Computed values

At the r²SCAN on r²SCAN+rVV10 geometries level, an O atom (in C6H17HfN2O; bonded to H and Hf, and to Hf of the surface) of the adsorbed product of the step O-Hf(NEtMe)3* + H2O → O-Hf(NEtMe)2(OH)* + HNEtMe (earlier: Hf(NEtMe)4 binds at O-H and loses NEtMe as HNEtMe) on hydroxylated monoclinic HfO2(-111), with 2.3 terminal OH and 2.3 bridging OH per nm² (coverage 0.76 per nm²) (remark: the product may have lower forms) shows a net Bader charge of the oxygen atom in the ground state of -1.34 e, a q_Bader(O) with the core hole (hole charge included) of -0.83 e and a number of electrons gained by the adsorbate on core-hole formation from Bader analysis, which overestimates the charge transfer of 0.22. According to RPBE + dilute-defect thermodynamics with r²SCAN vibrations, an aluminum self-interstitial in titanium trialuminide (#139) (Al-Al dumbbell on the Al site, approximately along ⟨001⟩, D0_22 structure) (remark: not checked against measurements) has a log10 c_eq (per lattice site) at 400 °C, stoichiometric composition of -15.1, a lg c_d at thermal equilibrium, 400 °C, +0.2 at.% Al off stoichiometry, c_d per lattice site of -13.6 and a lg c_d at thermal equilibrium, 400 °C, +0.2 at.% Ti off stoichiometry, c_d per lattice site of -16.7. At the transition-state theory on optB88-vdW//r²SCAN+rVV10 level, the reaction NH2* + triazole → C2H2N3* + NH3 (triazole = 1,2,4-triazole) on a-Si3N4 surface bearing 4.3 NH2 groups and 4.3 NH groups per nm² (1.16 nm² slab cell, gas phase at 10 Pa) (remark: r2SCAN+rVV10 missed its lab check on sticking probabilities; a lower path may exist; its edge-sharing tetrahedra may be unusually reactive; one patch of a glass that a learned potential made; the slab has a lower form) shows a log10 of the site-normalised net rate (s⁻¹) at 150 °C, parallel reactions not considered of -4.3, a log10 of the site-normalised net rate (s⁻¹) at 250 °C, parallel reactions not considered of -3.4, a log10 of the site-normalised net rate (s⁻¹) at 350 °C, parallel reactions not considered of -3.0 and a log10 of the site-normalised net rate (s⁻¹) at 450 °C, parallel reactions not considered of -2.6. At the scalar-relativistic r²SCAN level, a two-atom system of uncharged S and Tl in free space (most stable electronic state found) shows a highest occupied one-electron energy level at an internuclear separation of 1.3 Å of -4.28 eV, a highest occupied one-electron energy level at an internuclear separation of 1.4 Å of -4.56 eV, a highest occupied one-electron energy level at an internuclear separation of 1.5 Å of -4.87 eV, a highest occupied one-electron energy level at an internuclear separation of 1.6 Å of -5.19 eV, a highest occupied one-electron energy level at an internuclear separation of 1.8 Å of -5.78 eV and a highest occupied one-electron energy level at an internuclear separation of 2 Å of -6.24 eV. According to DFT (PBEsol), HfO2:In,Ta (3.12 and 3.12 cat%, respectively) in the monoclinic P21/c phase (cell and ions relaxed to zero stress, single Hf30InTaO64 SQS cell) (remark: not checked against measurements) has an average high-frequency dielectric constant ε_∞ of 4.98. According to DFT (r2SCAN), oxygen vacancy in 5:1:3 amorphous In-Ga-Zn oxide (In:Ga:Zn cation ratio) (168-atom supercell, sample 1) (remark: a learned potential made the glass; not checked against measurements; a lower path may be missing) has a percolation barrier for migration, referenced to the deepest site, charge +2 of 1.25 eV. At the transition-state theory with Eckart tunneling on PBE0-D3(BJ)//ωB97X-D3(BJ) level, the gas-phase protolysis Pt(CH3)2(cod) + HCOOH → Pt(HCOO)(CH3)(cod) + CH4 (cod: 1,5-cyclooctadiene) (remark: the same calculation in ωB97M-V missed its lab check on rates) shows a log₁₀ of the second-order rate constant (cm³ molecule⁻¹ s⁻¹) in the infinite-pressure limit at 100 °C of -24.6, a log₁₀ of the second-order rate constant (cm³ molecule⁻¹ s⁻¹) in the infinite-pressure limit at 200 °C of -22.6, a log₁₀ of the second-order rate constant (cm³ molecule⁻¹ s⁻¹) in the infinite-pressure limit at 300 °C of -21.2 and a log₁₀ of the second-order rate constant (cm³ molecule⁻¹ s⁻¹) in the infinite-pressure limit at 400 °C of -20.2. At the vdW-DF2 level, 3-hexyne adsorbed on Ru(0001), with a full layer of H in fcc hollows (molecularly adsorbed at 0.99 per nm²) (remark: not checked against measurements; at best metastable, as a reacted form is lower in r2SCAN+rVV10; a bond of the surface opens) shows a ΔE_ads (negative means binding) of -0.61 eV. According to r²SCAN+rVV10, the reaction MoCl5 → MoCl4* + Cl* at a full inhibitor layer of 1,2,4-triazole (bound by triazole + OH* → C2H2N3* + H2O; 2.7 per nm²) on amorphous Al2O3 with 7.2 OH/nm² (surface cell area 1.11 nm²) (remark: not checked against measurements; from a constrained structure, not a true saddle; one patch of a glass that a learned potential made; the slab has a lower form; the top may be a constrained point on the way into the layer) has a transition-state energy relative to the separated reactants of -0.74 eV, an activation barrier relative to the adsorbed state of 0.97 eV and a change in transition-state energy on inhibition, inhibited minus uninhibited, most favourable site on each surface of 1.02 eV. At the LAK on r²SCAN geometries level, an In atom (neighbours O at 2.11, 2.19, 2.21, 2.24, 2.28, 2.50 and 2.53 Å; nearest metal In at 3.10 Å; 5.0 Å from the defect) at an O vacancy holding two H (charge +1; as H2; the missing O was bonded to 1 In and 2 Ga; nearest metals Ga at 1.8 Å, In at 2.1 Å, Ga at 3.0 Å, Ga at 3.0 Å and Ga at 3.2 Å) in amorphous InGaO_x (In/Ga = 1/1) (remark: a learned potential made the glass; it may ionize in a larger cell; this form is never the stable one in HSE06) shows a local s spin magnetization inside the PAW sphere of 0.006 electrons, a p-projected spin density integrated over the atomic PAW sphere of 0.002 electrons and a local d spin magnetization in the PAW sphere of 0.000 electrons. According to ωB97X-D3(BJ), gaseous SnCl4(PMe3)⁻ (doublet, anion of: tetrachloro(trimethylphosphine)tin) has a Hirshfeld charge q(Sn) of 0.28 e, a q_Hirshfeld per Cl atom of -0.37 e, a Hirshfeld charge on the trimethylphosphine ligand of 0.19 e, a spin population (Hirshfeld) of the tin atom of 0.48, a lowest integrated spin density on a single Cl atom (Hirshfeld partitioning) of 0.12 and a maximum Hirshfeld spin population on a single Cl atom of 0.13. According to CCSD(T)//ωB97X-D3(BJ), dissociative electron capture by gaseous BF2Br to give BFBr⁻ and atomic fluorine (remark: not checked against measurements) has a thermodynamic threshold energy at 0 K of 5.46 eV. According to HSE06-D3(BJ)//r²SCAN+rVV10, the etch reaction AlF3(s) + NH3(g) → AlF3(NH3)(g) of bulk AlF3 (R-3c) (remark: only r2SCAN+rVV10 has a lab check's verdict) has a net reaction energy per atom removed of 1.32 eV. At the harmonic transition-state theory on RPBE//rev-vdW-DF2 level, splitting of cyclo[CH(SiI3)CHCHCHCH]* into cyclopentadienyl* and SiI3* on C54-type TiSi2(111) with Si termination (remark: the surface itself rearranges; a lower path, on which other bonds change too, may exist) shows a log10 of the reverse rate constant in s⁻¹ at 300 °C, per site at unit coverages of -0.8. At the transition-state theory on rev-vdW-DF2//r²SCAN+rVV10 level, the reaction [C4H12NSi]* + Ru(PhEt)(Et-chd) → [C4H12NSi]Ru(PhEt)* + Et-chd (Ru(PhEt)(Et-chd) = (1-ethyl-1,4-cyclohexadiene)(ethylbenzene)ruthenium) at a full inhibitor layer of bis(dimethylamino)dimethylsilane (bound by SiMe2(NMe2)2 + H* → SiC4H12N* + C2H7N; 2.1 per nm²), less one molecule per cell, on amorphous SiO2 with 4.1 OH/nm² (1.45 nm² slab cell, gas phase at 10 Pa) (remark: not checked against measurements; a spectator ligand has slipped on or left its metal; from a constrained structure, not a true saddle; one patch of a glass that a learned potential made; the reference layer relaxed to a lower form; the slab has a lower form; the true top may be higher; with estimated vibrations) shows a log10 of the first-order rate constant for reaction of the adsorbed species, in s⁻¹, at 250 °C of -22.3. According to r²SCAN+rVV10, the P21/c monoclinic phase of Hf0.5Zr0.5O2 with Ce dopants occupying 6.25% of cation sites (cell and ions relaxed to zero stress, single Hf15Zr15Ce2O64 SQS cell) has a density ρ of 7.897 g/cm3 and an effective polar vibrational mode frequency of 339 1/cm.